Calculated properties

Task: estimate the r2SCAN result for the (211) surface of Zn2SnGeP4 in I-4.
Answer: surface energy 0.91 J/m2

Task: estimate the r2SCAN result for a (001) slab of AgIn₃P₂Se₂ in P4̄m2.
Answer: surface energy 0.22 J/m2

Task: estimate the r2SCAN+rVV10 result for a (114) slab of Cd₂GeSiAs₄ in I4̄.
Answer: surface energy 0.83 J/m2

Q: What does r2SCAN give for a (100) slab of CsAg₃Te₃ in C2/m (remark: perhaps lowered by a distortion)?
A: The surface energy is 0.19 J/m2.

Task: estimate the r2SCAN+rVV10 result for a (211) slab of BaBi₃ in Pm3̄m.
Answer: surface energy 0.52 J/m2

Task: estimate the r2SCAN result for the (120) surface of Hf3ZrO8 in P2.
Answer: surface energy 1.59 J/m2

Q: What does r2SCAN+rVV10 give for a (111̄) slab of PbZrO₄ in P2/c?
A: The surface energy is 1.27 J/m2.

Q: What does r2SCAN give for a (401̄) slab of Sc₂Zr₃N₄ in C2/m?
A: The surface energy is 1.58 J/m2.

Q: What does r2SCAN give for a (101̄0) slab of BaSnGe₃O₉ in P6̄c2 (remark: may be polar)?
A: The surface energy is 1.35 J/m2.

Q: What does r2SCAN give for a (102) slab of Y₃RuGe₂ in Pnma?
A: The surface energy is 1.19 J/m2.

Task: estimate the r2SCAN result for the (211) surface of Ti2Si in I4/mcm.
Answer: surface energy 2.30 J/m2

Q: What does r2SCAN give for the (211) surface of GdRh4B4 in P42/nmc?
A: The surface energy is 1.94 J/m2.

Q: What does r2SCAN give for a (101̄0) slab of cinnabar-type HgSe?
A: The surface energy is 0.15 J/m2.

Task: estimate the r2SCAN result for a (110) slab of Ga₂MoO₆ in P4₂/mnm.
Answer: surface energy 0.57 J/m2

Task: estimate the r2SCAN result for a (101̄) slab of Ti₃W in P2₁/m.
Answer: surface energy 1.89 J/m2

Task: estimate the r2SCAN result for a (010) slab of Mn₁₄FeGa in Cmmm.
Answer: surface energy 1.53 J/m2

Q: What does r2SCAN+rVV10 give for a (213) slab of AgAlCl₄ in I4̄ (remark: perhaps lowered by a distortion)?
A: The surface energy is 0.21 J/m2.

Q: What does r2SCAN+rVV10 give for a (110) slab of CuHg₂AlSe₄ in I4̄2m?
A: The surface energy is 0.46 J/m2.

Task: estimate the r2SCAN+rVV10 result for a (110) slab of chalcopyrite ZnSiSb₂.
Answer: surface energy 0.75 J/m2

Task: estimate the r2SCAN+U+rVV10 result for a (112̄6) slab of ZnTiF₆ in R3̄.
Answer: surface energy 0.62 J/m2

Q: What does r2SCAN give for a (110) slab of chalcopyrite AgAlSe₂?
A: The surface energy is 0.42 J/m2.

Task: estimate the r2SCAN result for a (121̄) slab of Y₂Ti₂O₇ in P2₁/c.
Answer: surface energy 0.99 J/m2

Task: estimate the r2SCAN result for a (21̄1̄2) slab of LaGaTeO₆ in P312.
Answer: surface energy 1.15 J/m2

Task: estimate the r2SCAN result for a (112̄0) slab of Ag₃Mo₃O₉(AsO₄) in R3̄m (remark: perhaps lowered by a distortion).
Answer: surface energy 0.21 J/m2

Task: estimate the r2SCAN+rVV10 result for a (102) slab of Sr₂Cu₂ZnO₂S₂ in I4/mmm.
Answer: surface energy 0.98 J/m2

Task: estimate the r2SCAN+rVV10 result for a (110) slab of In₄Sb₃P in P4̄3m.
Answer: surface energy 0.57 J/m2

Task: estimate the r2SCAN result for a (411) slab of Ca₃Ni₄Si₄ in I4̄3m (without spin polarization).
Answer: surface energy 1.37 J/m2

Task: estimate the r2SCAN+rVV10 result for a (301) slab of Ta₈Ru in I4/mmm.
Answer: surface energy 3.01 J/m2

Q: What does r2SCAN give for a (311̄) slab of Hf₂Zr₂C₃ in C2/m?
A: The surface energy is 1.88 J/m2.

Q: What does r2SCAN give for a (111) slab of double perovskite Ba₂SmSbO₆?
A: The surface energy is 1.54 J/m2.

Task: estimate the r2SCAN result for a (100) slab of ScTi₅N₄ in C2/m.
Answer: surface energy 1.70 J/m2

Task: estimate the r2SCAN result for the (100) surface of BiPd2O4 in P-1.
Answer: surface energy 0.88 J/m2